Calculated properties

At the DFT-LDA level, W2SSeTe2 in P3m1 shows a calculated widest gap in the density of states around E_F of 0.409 eV and a calculated occupied-unoccupied gap of 0.409 eV.
According to GGA-PBE, La2PbSnO6 in R-3 has a length of lattice vector a of 6.223 Å and a unit-cell edge length c of 14.83 Å.
According to MACE-MPA-0 (machine-learned potential), Fe3Pt6Ni2Ag in C2/m has an average volume per atom of 14.3 Å³/atom.
At the GGA-PBE level, MgZnO2 in Ama2 shows a length of lattice vector a of 6.572 Å, a unit-cell edge length b of 7.902 Å, a unit-cell edge length c of 7.904 Å, a volumetric mass density of 3.938 g/cm³, a mean distance to the closest neighbouring atom of 1.969 Å and a shortest interatomic distance of 1.966 Å.